Relaxed structures from a DFT study of the reaction Al(CH3)3* → Al(CH3)2* + CH3* on Al-terminated Al3Ti(110) precovered with 6.4 I per nm²

They can include metastable forms and reference structures, such as a clean host or a free molecule. Learned potentials proposed many of the starting structures, and made any amorphous part.

A slab (Al66I9Ti18), relaxed in rev-vdW-DF2 with the first 48 atoms held:
93
Lattice="10.842 0 0 -2.7105 12.9145 0 0 0 27.5" pbc="T T F"
Al 1.355 2.152 6
Al 4.066 2.152 6
Al 6.776 2.152 6
Al 9.487 2.152 6
Al -1.355 6.457 6
Al 1.355 6.457 6
Al 4.066 6.457 6
Al 6.776 6.457 6
Al -1.355 10.762 6
Al 1.355 10.762 6
Al 4.066 10.762 6
Al 6.776 10.762 6
Al 0 0 7.355
Ti 2.711 0 7.355
Al 5.421 0 7.355
Ti 8.132 0 7.355
Ti 0 4.305 7.355
Al 2.71 4.305 7.355
Ti 5.421 4.305 7.355
Al 8.132 4.305 7.355
Al 0 8.61 7.355
Ti 2.711 8.61 7.355
Al 5.421 8.61 7.355
Ti 8.131 8.61 7.355
Al 1.355 2.152 8.71
Al 4.066 2.152 8.71
Al 6.776 2.152 8.71
Al 9.487 2.152 8.71
Al -1.355 6.457 8.71
Al 1.355 6.457 8.71
Al 4.066 6.457 8.71
Al 6.776 6.457 8.71
Al -1.355 10.762 8.71
Al 1.355 10.762 8.71
Al 4.066 10.762 8.71
Al 6.776 10.762 8.71
Ti 0 0 10.066
Al 2.711 0 10.066
Ti 5.421 0 10.066
Al 8.132 0 10.066
Al 0 4.305 10.066
Ti 2.71 4.305 10.066
Al 5.421 4.305 10.066
Ti 8.132 4.305 10.066
Ti 0 8.61 10.066
Al 2.711 8.61 10.066
Ti 5.421 8.61 10.066
Al 8.131 8.61 10.066
Al 4.076 2.134 11.42
Al 9.478 2.125 11.357
Al 1.344 2.176 11.383
Al 6.792 2.179 11.393
Al 4.061 6.446 11.429
Al 1.329 6.477 11.426
Al 6.789 6.451 11.375
Al 9.465 6.471 11.363
Al 4.073 10.746 11.403
Al 6.763 10.747 11.38
Al -1.385 10.766 11.421
Al 1.348 10.758 11.364
Ti 2.678 8.622 12.711
Ti -0.018 12.876 12.736
Ti 5.417 4.286 12.835
Al 8.158 4.319 12.832
Ti 8.104 8.623 12.811
Ti 5.409 12.875 12.821
Ti 0.011 4.335 12.885
Al 5.371 8.617 12.889
Al -0.025 8.65 12.908
Al 2.675 12.877 12.945
Al 8.122 12.876 12.919
Al 2.73 4.337 13.029
Al 1.38 2.055 14.031
Al 6.725 2.057 14.013
Al 9.518 2.191 13.967
Al 6.636 6.411 13.974
Al -1.309 6.45 13.996
Al 1.325 10.746 14.026
Al 4.014 2.055 14.15
Al 3.972 10.693 14.129
Al 6.738 10.718 14.112
Al 4.001 6.536 14.248
Al 1.349 6.592 14.185
Al -1.367 10.785 14.211
I 6.497 3.987 15.829
I 8.499 0.736 15.943
I 8.006 7.617 15.891
I 0.502 3.642 16.023
I 0.783 7.718 16.518
I 5.157 10.139 16.474
I 4.092 1.142 16.596
I -1.693 11.284 16.75
I 4.19 6.42 16.859
